Ba3CaS4 (Cmmm, no. 65) by GAM (remark: doubtful) -> me* 0.50 mₑ
In3Al2P4As (C2, no. 5) by DFT (r2SCAN) -> me* 0.13 mₑ
KBaSb (P63/mmc, no. 194) by DFT (PBEsol) (remark: doubtful: the gap is so narrow that the bands may be inverted) -> me* 0.27 mₑ
Cs2AgCl7 (I4/mmm, no. 139) by PBEsol+D3(BJ) -> me* 0.65 mₑ